Calculations on rhombohedral MgZn4Se2Te3 [R3m] (+2% [1-100] uniaxial strain) with DFT (PBEsol) (remark: without LO-TO splitting) yield a top optical phonon of 298 cm⁻¹.
With hybrid DFT (HSE06), we obtain for orthorhombic Be2Cd3STe4 [Imm2] (under 6 GPa) a calculated band gap of 2.01 eV.
Calculations on hexagonal NbPdGe [P63mc] with DFT (PBEsol) yield a resistivity times mean free path, ρλ (in the basal plane) of 21.37 10⁻¹⁶ Ω m², a resistivity times mean free path, ρλ (along c) of 13.17 10⁻¹⁶ Ω m², a Poisson's ratio (Hill average) of 0.348, a longitudinal speed of sound in a polycrystal of 5.212 km/s, a transverse speed of sound in a polycrystal of 2.519 km/s and an elastic Debye temperature of 337.0 K.
Calculations on rhombohedral carbon [R-3m] (applied [1-100]–[0001] shear of +3.6%) with DFT (LDA) yield an energy relative to the unstrained cell of -0.365 meV/atom and a shear stress of -0.186 GPa.
Calculations on orthorhombic Hf3TaCN3 [Immm] with DFT (r2SCAN) yield a density of states within about 0.2 eV of the Fermi level of 0.272 states/eV per atom.
Calculations on orthorhombic La2Cu4Zn2GaSn [C222] with DFT (r2SCAN) yield a density of states within about 0.2 eV of the Fermi level of 0.583 states/eV per atom.
Calculations on hexagonal CaNi3Zn2 [P6/mmm] with DFT (PBEsol) yield an elastic constant C33 of 236.0 GPa, an elastic constant C44 of 67.29 GPa, a Drude plasma energy (mean over directions) of 4.684 eV, a Drude plasma energy (in the basal plane) of 3.155 eV, a Drude plasma energy (along c) of 6.777 eV and a resistivity times mean free path, ρλ (mean over directions) of 11.50 10⁻¹⁶ Ω m².
With DFT (r2SCAN), we obtain for monoclinic K2LiTlI4 [P2/m] (remark: without LO-TO splitting) a top optical phonon of 153 cm⁻¹.